Simulation summary

- the gas-phase reaction La(OAc)3 → La(OAc)2 + OAc: ωB97M-V//PBE0-D3(BJ) (remark: not checked against measurements; the functionals disagree widely) bond dissociation enthalpy at 298 K 593.4 kJ/mol, Gibbs energy of reaction at 298 K and 1 bar 543 kJ/mol, Gibbs energy of reaction at 500 K and 1 bar 505 kJ/mol, Gibbs energy of reaction at 700 K and 1 bar 467 kJ/mol
- bare α-Al2O3(0001), Mg atom (bonded to 3 C, and to 3 O of the surface) of intact adsorbed MgCp2, coverage 0.73 per nm²: HSE06 ΔSCF on r²SCAN+rVV10 geometries (remark: its lab check passed, but had no case like this; partly dissociated, with a bond stretched by over 18%; its calibration, in a metal, may not carry over) core-level Mg 2p3/2 binding energy (from the vacuum level of the adsorbate-free surface, calibrated to one measured line) 55.52 eV
- freestanding ZrO2 membrane with (110) faces and 8 cation layers, derived from the monoclinic P21/c polymorph, NH3 coverage of 1 per 39 Å² on each side: r²SCAN+rVV10 (remark: not checked against measurements) surface stress along the cell's 5.29 Å edge (positive if tensile) -2.43 N/m, surface stress perpendicular to the cell's 5.29 Å edge (positive if tensile) 0.67 N/m, magnitude of the shear surface stress along the cell's 5.29 Å edge 0.02 N/m
- hydroxylated monoclinic HfO2(-111) surface (2.3 terminal OH/nm², 2.3 bridging OH/nm²), surface Hf atom (bonded to 6 O, and to Cl of the adsorbate; 1.6 Å below the adsorbate-free surface's top heavy atom) beside the adsorbed product of the step O-H* + HfCp2Cl2 → O-Hf(C5H5)2Cl* + HCl, coverage 0.76 × 10¹⁴ cm⁻²: PBEsol ΔSCF on r²SCAN+rVV10 geometries (remark: its lab check passed, but had no case like this; its calibration, in a metal, may not carry over; the product may have lower forms; less sure for a transition metal in a compound) core-level Hf 4f7/2 binding energy (from the vacuum level of the adsorbate-free surface, calibrated to one measured line) 21.20 eV
- Ge-H cleavage by HF2⁻(aq) in Ge(OH)3-H, 1 M etchant, 3 more waters treated explicitly, associative channel: r²SCAN-D4/SMD//B3LYP-D4 (remark: this method missed its lab check) Gibbs energy of the reactant complex relative to the separated reactants (25 °C) 4.8 kJ/mol, Gibbs energy of the first transition state relative to the separated reactants (Ge-F forms, 25 °C) 30.5 kJ/mol, Gibbs energy of the intermediate relative to the separated reactants (adduct, 25 °C) 20.2 kJ/mol, Gibbs energy of the second transition state relative to the separated reactants (Ge-H breaks and H transfer, 25 °C) 87.7 kJ/mol, Gibbs energy of the product complex relative to the separated reactants (25 °C) -40.0 kJ/mol
- gaseous InF2Br, name: bromodifluoroindium: ωB97M-V without VV10//ωB97X-D3(BJ) (remark: not checked against measurements) mean static electronic polarizability 7.88 Å³
- hexagonal La2O3, Al incorporated on the La sublattice, charge 0, C3 but nearly C3v symmetry, atom: the defect's Al, with 4 O as neighbours: DFT (r2SCAN) single-atom (Einstein) wavenumber (stiffest axis, with all other atoms held) 507 cm-1, single-atom (Einstein) wavenumber (middle axis, with all other atoms held) 504 cm-1, single-atom (Einstein) wavenumber (softest axis, with all other atoms held) 450 cm-1
- sinoite (Si2ON2), Pt interstitial defect: hybrid DFT (HSE06) (remark: a lower state may be missing; a further charge may be stable; this method missed its lab check) highest stable charge 2 e
- CuAl2 (I4/mcm), Ti-F pair (Ti on Al's site and interstitial F), θ phase structure, 96-site supercell, 3.23 Å apart, sharing no host neighbours, F beside 2 Al: DFT (r2SCAN) (remark: leaves out electrons at density maxima between the atoms) Bader charge of Ti 1.12 e, Bader charge of F -1.02 e
- β-Si3N4, Fe interstitial defect, charge state +1, 3 unpaired electrons, free-carrier scattering neglected, defect concentration 1 × 10²⁰ cm⁻³: PBEsol (partly with r²SCAN force constants) + T-matrix and Boltzmann transport (remark: the same calculation in r2SCAN missed its lab check on dopants that give free carriers; the defect's scattering is probably a little low; leaves out scattering by the defect's spin or reorientation; this method makes the pure crystal's conductivity far too high) lattice thermal conductivity at 300 K (perpendicular to c) 79.0 W/(m K), lattice thermal conductivity at 300 K (along c) 186 W/(m K)
- amorphous phase of In-Ga-Zn-O with 3:1:1 cation stoichiometry, In atom (neighbours O at 2.10, 2.11, 2.20 and 2.21 Å; H at 1.82 Å; nearest metal In at 3.24 Å; 1.82 Å from the defect) at an O vacancy holding one H (charge +1; as H on metal; the missing O was bonded to 1 In and 3 Zn; nearest metals Zn at 2.0 Å, Zn at 2.1 Å, Zn at 2.4 Å, In at 2.5 Å and In at 3.0 Å): LAK on r²SCAN geometries (remark: such values missed their lab check, which had only other elements; a learned potential made the glass) quadrupole coupling C_Q of ¹¹⁵In -116 MHz, field-gradient asymmetry η 0.71
- dissociative attachment process e + CH2SH → H⁻ + HSCH in the gas phase, parent molecule: sulfanylmethyl radical: r²SCAN-D4//ωB97X-D3(BJ) (remark: not checked against measurements) thermochemical threshold energy at 0 K 3.24 eV
- Mo(N(CH3)2)4 → Mo(N(CH3)2)3 + N(CH3)2 (all species adsorbed, Mo3Si(110), Si termination): rev-vdW-DF2 (remark: this method puts whole depositions too far uphill; an adsorbed state has a lower form, perhaps behind a barrier) reaction energy (each species adsorbed separately) -3.20 eV
- Ag2La (Imma, #74), structure optimized with r2SCAN, axes chosen so that c > b > a: HSE06 + Boltzmann transport with a constant mean free path (remark: not checked against measurements) transverse orbital magnetoresistance Δρ/ρ (averaged over three axes, with field times mean free path at 100 T nm) 2.8 %, transverse orbital magnetoresistance Δρ/ρ (averaged over three axes, with field times mean free path at 1000 T nm) 68 %, longitudinal orbital magnetoresistance Δρ/ρ (averaged over three axes, with field times mean free path at 100 T nm) 0.92 %, longitudinal orbital magnetoresistance Δρ/ρ (averaged over three axes, with field times mean free path at 1000 T nm) 19 %
- aqueous cleavage of the Si-O bond of Si((CH2)3NH2)(OH)2-OSiH3 (a cluster model of a low-k film or a silane's monolayer) by OH⁻, 1 M etchant, 3 more waters treated explicitly, associative channel: PBE0-D3(BJ)/SMD//B3LYP-D4 (remark: this method missed its lab check; the change with temperature is unreliable) log10 of the Eyring rate per bond in s⁻¹ (80 °C, 1 mol/L of etchant) 1.7
- GaN, vacancy–B defect pair (V_{Ga}–B_{Ga}), charge 0, spin 3/2, about C1 symmetry, nucleus: N with 3 Ga at 1.92 to 1.93 Å, 3.61 Å from the atom with the most spin: hybrid DFT (HSE06) principal ¹⁴N hyperfine value (smallest in size) -0.08 MHz, principal ¹⁴N hyperfine value (middle in size) -0.15 MHz, principal ¹⁴N hyperfine value (largest in size) 36.8 MHz, core-polarization part of the isotropic ¹⁴N hyperfine coupling -12.6 MHz
- pair of neutral Se and Pt atoms in vacuum, lowest state found, V(r)/(Z_1Z_2e²/4πε_0r): scalar-relativistic r²SCAN (remark: not checked against measurements; lacks spin-orbit coupling, which matters here) screening function (1.8 Å apart) -5.27e-05, screening function (2 Å apart) -0.000201
- reaction 9/13 Al3Ta(s) + Al(CH3)3(g) → 10/13 Al4C3(s) + 9/13 TaC(s) + 9/2 H2(g): RPBE//rev-vdW-DF2 (remark: this method missed its lab check, putting depositions too far uphill) electronic reaction energy 1.38 eV, reaction free energy with each gas at 1 bar (200 °C) -0.84 eV, reaction free energy with each gas at 1 bar (300 °C) -1.13 eV, reaction free energy with each gas at 1 bar (400 °C) -1.44 eV
- aqueous ligand substitution [HfCl4(H2O)2] + Cl⁻ → [HfCl5(H2O)]⁻ + H2O: LC-ωPBE-D3(BJ)/SMD//B3LYP-D4 with no outer waters (remark: the same calculation in ωB97M-V/SMD missed its lab check; the method's mean absolute error on like measurements is 8.8 log units) log10 of the binding constant at 25 °C 7.7
- Si dangling bond with mixed back-bonding (two C, one N) near nitrided-SiO2-covered 4H-SiC(11-20), 0.6 Å into the 4H-SiC from interface 1, total charge 0, reaction: Si• + HCl → Si-Cl + H: RPBE (remark: one path at one site in one model; the products have a lower arrangement; not checked against measurements) energy of the final state relative to the neutral dangling bond alone and HCl in the gas 1.28 eV
- Pd2Si (P-62m, #189), N trapped at a vacancy of Si, the lowest of the inequivalent Si sites, N next to 1 Si and 3 Pd, host Si displaced off the lattice sites: DFT (r2SCAN) (remark: not checked against measurements; the whole cell distorts, so it may depend much on the cell's size) binding energy of interstitial N to the vacancy (positive if they attract, without zero-point energy) 0.62 eV, binding energy of interstitial N to the vacancy (positive if they attract, with zero-point energy) 0.61 eV
- low-density a-InGaZnO4 (ρ = 4.75 g/cm³), O atom (neighbours Ga at 1.79 Å (which has 4 O), In at 2.09 Å (5 O), In at 2.21 Å (4 O); 2.82 Å from the defect) at an O vacancy (charge 0; the missing O was bonded to 1 In, 1 Ga and 1 Zn; nearest metals In at 1.5 Å, Zn at 1.7 Å, Ga at 2.7 Å, Zn at 2.9 Å and Zn at 3.5 Å): DFT (r2SCAN) (remark: such values missed their lab check; a learned potential made the glass; includes a lasting rearrangement of the glass) quadrupole coupling C_Q of ¹⁷O 4.54 MHz, field-gradient asymmetry η 0.57
- free-standing (110) film of 10 cation layers cut from zinc blende (F-43m) AlN, hkl for a 4.4 × 4.4 × 4.4 Å cell, 2×2 in-plane cell, +3 H2O per face per 54 Å²: LDA on r²SCAN+rVV10 geometries (remark: not checked against measurements) energy relative to the bulk wurtzite (P63mc) phase and free H2O at 0 K -51.9 meV per cation, energy of the crystal that it was cut from relative to the bulk wurtzite (P63mc) phase 45.3 meV per cation
- MgO, Li diffusing interstitially, path: the lowest for long-range travel, charge +1: DFT (r2SCAN) (remark: not checked against measurements) migration barrier 1.46 eV, migration volume (positive if pressure raises the barrier) 3.7 Å³, slope of the migration barrier with tensile biaxial strain in the (001) plane (minimum over orientations) -230 meV/%, slope of the migration barrier with tensile biaxial strain in the (001) plane (maximum over orientations) 35 meV/%, slope of the migration barrier with tensile strain under uniaxial stress along [110] (minimum over orientations) -136 meV/%, slope of the migration barrier with tensile strain under uniaxial stress along [110] (maximum over orientations) 17 meV/%